Simulation summary

Calculations on the (001) facet of orthorhombic GaOsAc2 [Pmmn] with r2SCAN+rVV10 yield an electron work function of 2.4 eV.

With r2SCAN+rVV10, we obtain for the (100) facet of epsilon-InAu3 an electron work function of 4.9 eV.

With DFT-r2SCAN, we obtain for the (01-15) facet of rhombohedral Pt3Er4 [R-3m] an electron work function of 3.1 eV.

Calculations on the (111) facet of Au (gold) with DFT-PBE yield an electron work function of 5.2 eV. Measurements on it find a work function of 5.31 eV (fcc, (111) face).

Calculations on the (100) surface of Mo2N [I41/amd] with DFT-r2SCAN yield an electron work function of 4.0 eV. In experiments on Mo2N (phase not stated), the work function is 5.33 eV.

With DFT-PBE, we obtain for the (112) facet of tetragonal La5Si3 [I4/mcm] an electron work function of 2.5 eV.

Calculations on the (210) facet of orthorhombic HgAg [Pmma] with DFT-r2SCAN yield an electron work function of 4.2 eV.

With DFT-r2SCAN, we obtain for the (103) facet of tetragonal NiZr2 [I4/mmm] (without spin polarization) an electron work function of 3.9 eV.

With DFT-PBE, we obtain for the (100) surface of Sc2MgGa2 [P4/mbm] an electron work function of 3.8 eV.

Calculations on the (10-14) surface of O3-NaTiO2 [R-3m] with DFT-PBE yield an electron work function of 1.8 eV.

Calculations on the (110) facet of tetragonal Sn2Hf4NaSi [I4/mcm] with DFT-r2SCAN yield an electron work function of 3.7 eV.

Calculations on the (001) facet of orthorhombic SnPt2K2 [Immm] with DFT-PBE yield an electron work function of 1.5 eV.

With DFT-PBE, we obtain for the (110) facet of cubic InRh2La [Fm-3m] an electron work function of 3.3 eV.

With r2SCAN+rVV10, we obtain for the (001) facet of tetragonal AlPtBa [P4/nmm] an electron work function of 2.1 eV.

Calculations on the (112) facet of orthorhombic CdPd2Ba2 [Immm] with DFT-r2SCAN yield an electron work function of 2.4 eV.

Calculations on the (001) facet of monoclinic AuPdBa2 [P21/m] with DFT-r2SCAN yield an electron work function of 2.1 eV.

Calculations on the (001) surface of Th2SbO2 [I4/mmm] with DFT-r2SCAN yield an electron work function of 4.6 eV.

Calculations on the (101) facet of orthorhombic MgLaSi [Pnma] with DFT-r2SCAN yield an electron work function of 2.6 eV.

Calculations on the (001) facet of tetragonal AlPdBa [P4/nmm] with r2SCAN+rVV10 yield an electron work function of 2.2 eV.

With DFT-PBE, we obtain for the (001) facet of tetragonal Pb4RhCs [P4/nbm] an electron work function of 1.3 eV.

Calculations on the (201) surface of La2Pd2Cd [P4/mbm] with r2SCAN+rVV10 yield an electron work function of 3.1 eV.

With DFT-r2SCAN, we obtain for the (20-1) facet of monoclinic Rh3LaB2 [C2/m] an electron work function of 3.7 eV.

Calculations on the (103) facet of orthorhombic VZrP [Pnma] with DFT-r2SCAN yield an electron work function of 4.0 eV.

With DFT-r2SCAN, we obtain for the (331) facet of cubic PtEr2 [Fm-3m] an electron work function of 3.0 eV.